- bcc molybdenum, magnesium–vacancy pair moving on the molybdenum sublattice, path: the lowest for long-range travel: r2SCAN meta-GGA migration barrier 1.45 eV